Simulation summary

gaseous AlMe2(nPr), name: dimethyl(propyl)aluminium by r2SCAN-D4//ωB97X-D3(BJ) (remark: this method's mean absolute error is over its lab check's limit) -> vertical ionization energy 8.74 eV
gaseous HI, name: hydrogen iodide by CCSD(T)//ωB97X-D3(BJ) -> vertical ionization energy 10.23 eV
gaseous WCl2, name: tungsten dichloride by ωB97M-V//ωB97X-D3(BJ) (remark: not checked against measurements; a ground state's spin is unsure) -> vertical ionization energy 8.30 eV, adiabatic ionization energy 8.04 eV, vertical electron affinity 1.89 eV, adiabatic electron affinity 2.15 eV, anion vertical detachment energy 2.20 eV
gaseous AlMe(CF3), name: methyl(trifluoromethyl)aluminium by PBE0-D3(BJ)//ωB97X-D3(BJ) (remark: not checked against measurements) -> vertical ionization energy 8.15 eV, adiabatic ionization energy (the cation is rearranged) 6.04 eV, vertical electron affinity 1.19 eV, adiabatic electron affinity 1.57 eV, anion vertical detachment energy 1.91 eV
gaseous HfCl4(CO), name: carbonyltetrachlorohafnium by ωB97M-V//ωB97X-D3(BJ) (remark: not checked against measurements) -> vertical ionization energy 11.60 eV, adiabatic ionization energy 10.63 eV, vertical electron affinity 0.89 eV, adiabatic electron affinity 1.86 eV, anion vertical detachment energy 2.88 eV
gaseous HCl, name: hydrogen chloride by CCSD(T)//ωB97X-D3(BJ) -> vertical ionization energy 12.70 eV
gaseous Rh(cod), name: (1,5-cyclooctadiene)rhodium by PBE0-D3(BJ)//ωB97X-D3(BJ) (remark: not checked against measurements) -> vertical ionization energy 6.01 eV, adiabatic ionization energy 5.91 eV
gaseous Mo(C2H4)(CO)5, name: pentacarbonyl(ethylene)molybdenum by B2GP-PLYP-D3(BJ)//ωB97X-D3(BJ) (remark: not checked against measurements) -> vertical ionization energy 8.17 eV, adiabatic ionization energy 7.97 eV, adiabatic electron affinity (the anion is in loosely held pieces) 0.77 eV, anion vertical detachment energy (the anion is in loosely held pieces) 2.06 eV
gaseous GeMe3(OCH2CF3), name: trimethyl(2,2,2-trifluoroethoxy)germane by B2GP-PLYP-D3(BJ)//ωB97X-D3(BJ) (remark: not checked against measurements) -> vertical ionization energy 10.00 eV, adiabatic ionization energy 9.21 eV
gaseous ZnMe(OSiMe3), name: methyl(trimethylsiloxo)zinc by PBE0-D3(BJ)//ωB97X-D3(BJ) (remark: not checked against measurements) -> vertical ionization energy 9.27 eV, adiabatic ionization energy 8.60 eV
gaseous RuOF, name: fluorooxoruthenium by B2GP-PLYP-D3(BJ)//ωB97X-D3(BJ) (remark: not checked against measurements; a ground state's spin is unsure; spin-contaminated) -> vertical ionization energy 8.88 eV, adiabatic ionization energy 8.93 eV, vertical electron affinity 1.94 eV, adiabatic electron affinity 1.88 eV, anion vertical detachment energy 3.34 eV
gaseous Hf(OH), name: hydroxohafnium by CCSD(T)//ωB97X-D3(BJ) (remark: not checked against measurements) -> vertical ionization energy 6.60 eV, adiabatic ionization energy 6.50 eV
gaseous InMe2(OSiH3), name: dimethyl(siloxo)indium by ωB97M-V//ωB97X-D3(BJ) (remark: not checked against measurements) -> vertical ionization energy 9.71 eV, adiabatic ionization energy 8.80 eV, adiabatic electron affinity 0.76 eV, anion vertical detachment energy 1.72 eV
gaseous CoOCl2, name: dichlorooxocobalt by CCSD(T)//ωB97X-D3(BJ) (remark: not checked against measurements) -> vertical ionization energy 11.60 eV, adiabatic ionization energy (the cation is rearranged) 10.77 eV, vertical electron affinity 3.76 eV, adiabatic electron affinity 4.47 eV, anion vertical detachment energy 5.12 eV
gaseous ZnEt2(py), name: diethyl(pyridine)zinc by r2SCAN-D4//ωB97X-D3(BJ) (remark: not checked against measurements) -> vertical ionization energy 7.36 eV, adiabatic ionization energy 6.59 eV, adiabatic electron affinity 0.57 eV, anion vertical detachment energy 0.83 eV
gaseous P2H4, name: diphosphane by r2SCAN-D4//ωB97X-D3(BJ) (remark: this method's mean absolute error is over its lab check's limit) -> vertical ionization energy 9.54 eV
gaseous InH2(OMe), name: dihydrido(methoxo)indium by ωB97M-V//ωB97X-D3(BJ) (remark: not checked against measurements) -> vertical ionization energy 9.57 eV, adiabatic ionization energy 8.73 eV, vertical electron affinity 0.04 eV, adiabatic electron affinity 0.67 eV, anion vertical detachment energy 1.51 eV
gaseous P(SH)3, name: tris(sulfanyl)phosphine by r2SCAN-D4//ωB97X-D3(BJ) (remark: not checked against measurements) -> vertical ionization energy 8.44 eV, adiabatic ionization energy 8.17 eV, adiabatic electron affinity (the anion is in loosely held pieces) 1.35 eV, anion vertical detachment energy (the anion is in loosely held pieces) 2.05 eV
gaseous CFBr2, name: dibromofluoromethyl radical by r2SCAN-D4//ωB97X-D3(BJ) (remark: not checked against measurements) -> vertical ionization energy 8.81 eV, vertical electron affinity 0.71 eV, adiabatic electron affinity 2.29 eV, anion vertical detachment energy 3.30 eV
gaseous RuF2Cl2, name: dichlorodifluororuthenium by r2SCAN-D4//ωB97X-D3(BJ) (remark: not checked against measurements; a ground state's spin is unsure) -> vertical ionization energy 9.88 eV, adiabatic ionization energy 9.85 eV, vertical electron affinity 2.96 eV, adiabatic electron affinity 4.33 eV
gaseous RuBr(CO)4, name: bromotetracarbonylruthenium by ωB97M-V//ωB97X-D3(BJ) (remark: not checked against measurements) -> vertical ionization energy 7.81 eV, adiabatic ionization energy 7.50 eV, vertical electron affinity 2.12 eV, adiabatic electron affinity 2.67 eV, anion vertical detachment energy 3.74 eV
gaseous SiHBrI2, name: bromodiiodosilane by B2GP-PLYP-D3(BJ)//ωB97X-D3(BJ) -> vertical ionization energy 9.53 eV
gaseous Mo(CO)3(PMe3), name: tricarbonyl(trimethylphosphine)molybdenum by PBE0-D3(BJ)//ωB97X-D3(BJ) (remark: not checked against measurements) -> vertical ionization energy 7.40 eV, adiabatic ionization energy 7.02 eV, vertical electron affinity 0.91 eV, adiabatic electron affinity 1.03 eV, anion vertical detachment energy 1.15 eV
gaseous BF3(py), name: trifluoro(pyridine)boron by PBE0-D3(BJ)//ωB97X-D3(BJ) (remark: not checked against measurements) -> vertical ionization energy 10.84 eV, adiabatic ionization energy (the cation is in loosely held pieces) 9.84 eV, vertical electron affinity 0.58 eV, adiabatic electron affinity 1.00 eV, anion vertical detachment energy 1.27 eV